Calculated properties

Within r2SCAN, rhombohedral Ba3Bi(BO3)3 in R-3 is found to have an energy spacing of the two uppermost valence bands of 0.26 eV.
Within r2SCAN, CuPt-ordered Ga2AsP in R3m is found to have an energy spacing of the two uppermost valence bands of 0.00 eV.
Within r2SCAN+rVV10, monoclinic Na2SiSe4 in C2/m is found to have an energy spacing of the two uppermost valence bands of 0.23 eV.
Au2InGaO6 in C2/c was studied in r2SCAN, where its energy spacing of the two uppermost valence bands equals 0.00 eV.
Within r2SCAN, orthorhombic Ca5Si2As6 in Pbam is found to have an energy spacing of the two uppermost valence bands of 0.00 eV.
trigonal RbNaThBr6 in P-31c was studied in r2SCAN+rVV10, where its energy spacing of the two uppermost valence bands equals 0.00 eV.
trigonal CsNi2S3 in P-3m1 was studied in r2SCAN, where its energy spacing of the two uppermost valence bands equals 0.00 eV.
Within r2SCAN, AgVTeO5 in P21/c is found to have an energy spacing of the two uppermost valence bands of 0.00 eV.